compound; symmetry; theory; Eg^dir − Eg (DD-r2SCANH) [eV]
ordered Na0.5Li0.5BaF3; P21/c; DD-r²SCANH with spin-orbit coupling; 0.00